First-principles data

* pristine surface of amorphous InGaZnO₄, F atom (in ClF2; bonded to Cl) of reacted ClF3 (split into ClF2 (on In and O) and F (on Zn)), θ = 0.86 nm⁻²: HSE06 ΔSCF on r²SCAN+rVV10 geometries (remark: not checked against measurements; one small patch, and a learned potential made the glass; other products may be lower; less sure, as electrons probably drifted into a level that the hole pulls down) core-level F 1s binding-energy shift (relative to F bonded to Cl in gaseous ClF3, a mean over 3 such atoms) -0.79 eV
* amorphous In-Ga-Zn oxide (In:Ga:Zn = 2:1:1), O atom (neighbours Ga at 1.83 Å (which has 4 O), Ga at 1.95 Å (5 O), In at 2.16 Å (6 O)), defect-free, quenched sample 8, 1 eV broadening, energy scale calibrated to ZnO's measured peak: r²SCAN with a full core hole (remark: such values missed their lab check; a learned potential made the glass) onset of the O K-edge absorption (where the cross-section reaches 0.25 Mb) 532.00 eV, centroid of the O K-edge absorption (over 528 to 548 eV) 538.84 eV, peak energy of the O K-edge absorption (1st of 4 peaks) 533.8 eV, peak energy of the O K-edge absorption (2nd of 4 peaks) 536.5 eV, peak energy of the O K-edge absorption (3rd of 4 peaks) 539.7 eV, peak energy of the O K-edge absorption (4th of 4 peaks) 546.1 eV
* amorphous InZnO_x (In/Zn = 1/1), Zn atom (bonded to 4 O; 3.90 Å from the defect) at an O vacancy (charge +2; the missing O was bonded to 4 In; nearest metals In at 2.3 Å, In at 2.5 Å, In at 2.7 Å, In at 2.8 Å and Zn at 3.1 Å): LAK on r²SCAN geometries (remark: such values missed their lab check; a learned potential made the glass; includes a lasting rearrangement of the glass; the sign means little, as η is near 1) quadrupole coupling C_Q of ⁶⁷Zn 13.0 MHz
* isolated W adatom on Cu(100) with 25% Ru in the top layer: DFT-PBEsol (remark: a lower site may have been missed; the adatom is metastable, as it's lower once it enters or rearranges the surface; the added element's arrangement is assumed) distance to the nearest Ru atom (at its lowest site) 2.15 Å, height above the clean surface's outermost atom (at its lowest site) 1.52 Å, Bader charge (at its lowest site) 0.44 e, magnitude of its Hirshfeld spin moment (at its lowest site) 0.00 μB
* a shorted capacitor of polar (Pca21) Hf0.5Zr0.5O2 (111) between Ir(111) electrodes, 6 cation planes thick, ordered alloy, fcc Ir strained to fit the film, abrupt single-domain model, polarization counted from cubic fluorite, polarized from bottom to top, with one O vacancy in the outermost layer at the top interface, one per 45 Å², neutral cell: PBEsol on r²SCAN+rVV10 geometries (remark: not checked against measurements) vacancy formation energy (relative to O2 at 0 K, uncorrected) 3.13 eV
* monoclinic gallium sesquioxide, V_O–S_O complex, first O site 3-coordinate by Ga, mean 1.91 Å, second O site 4-coordinate by Ga, mean 2.01 Å, spin-only moments 0 μB (charge +2) and 1 μB (charge +1), charge +1 in a higher-lying local minimum: HSE06 + one-dimensional multiphonon theory (remark: one charge is never the lowest (negative U); from an extrapolated curve; such values missed their lab check badly, and real capture can be far faster) direct multiphonon capture cross-section at 150 K (electron capture at charge +2) 9.3e-15 cm²
* monoclinic (P21/c) HfO2 with La on 12.5% of the cation sites and compensating vacancies on 3.12% of the O sites, with the dopants filling adjacent cation planes in turn, normal to the polar phase's c axis, stress-free, Hf28La4O62 cell: DFT-r2SCAN mean static permittivity (at fixed strain) 20.0, lowest principal static permittivity (at fixed strain) 17.3, middle principal static permittivity (at fixed strain) 20.8, highest principal static permittivity (at fixed strain) 21.9
* amorphous GaZnO_x (Ga/Zn = 2/1), O atom (bonded to 2 Ga and 1 Zn; to 3 Ga without the defect; 3.63 Å from the defect) at interstitial H (charge -1; as a hydroxyl; nearest metals Ga at 2.4 Å, Zn at 2.5 Å, Ga at 2.7 Å, Zn at 2.8 Å and Ga at 2.9 Å): DFT-r2SCAN (remark: such values missed their lab check; a learned potential made the glass; metals trap two of the electrons; includes a lasting rearrangement of the glass) quadrupole coupling C_Q of ¹⁷O 3.33 MHz, field-gradient asymmetry η 0.33
* OH-terminated α-cristobalite SiO₂(101), 4.9 single SiOH/nm², reaction O-SiH2(NHtBu)* + OH → O-SiH2(OH)* + NHtBu (ligand's substitution by a radical; following O-H* + SiH2(NHtBu)2 → O-SiH2(NHtBu)* + tBuNH2; the grafted Si is bonded to one O of the surface), cell cross-section 1.63 nm² parallel to the surface: ωB97M-V//r²SCAN+rVV10 with a CCSD(T) cluster correction (remark: not checked against measurements) reaction energy (from the separated reactants to the separated products) -0.68 eV, reaction energy (from the separated reactants to the adsorbed products, before desorption) -1.53 eV, desorption energy of the gaseous product 0.85 eV
* substrate-free Hf₀.₅Zr₀.₅O₂ film 8 cation layers thick, cut parallel to the (100) plane of the tetragonal P42/nmc crystal, cations ordered in alternating Hf and Zr planes, 1 H₂O added to each face of the 37 Å² surface cell, Miller indices for a 3.6 × 3.6 × 5.2 Å cell: r²SCAN+rVV10 (remark: not checked against measurements; the bare film is only metastable; it may have no barrier to the lower form; sensitive to the arrangement of H; only metastable) change in ionisation energy from the bare film (from the bulk band edge, mean of both faces) -0.44 eV
* bare W(110) surface, O atom (bonded to H, and to 3 W of the surface) of intact adsorbed OH, θ = 0.88 nm⁻²: PBEsol ΔSCF on r²SCAN+rVV10 geometries (remark: not checked against measurements) core-level O 1s binding-energy shift (relative to O bonded to 2 H in gaseous H2O, after adding the adsorbate-free surface's work function) -2.16 eV
* an interstitial N2 molecule in amorphous In-Ga-Zn oxide (In:Ga:Zn = 2:3:1), mean over sites beside voids: DD-PBE0 + transition-state theory with r²SCAN prefactors (remark: a learned potential made the glass; not checked against measurements; a lower hop is often missed; one hop doesn't show how mobile it is) log10 of the lowest-barrier hop's rate per second (charge 0, N2 moves to another place, at 100 °C) -16.2, log10 of the lowest-barrier hop's rate per second (charge 0, N2 moves to another place, at 250 °C) -8.0, log10 of the lowest-barrier hop's rate per second (charge 0, N2 moves to another place, at 400 °C) -3.4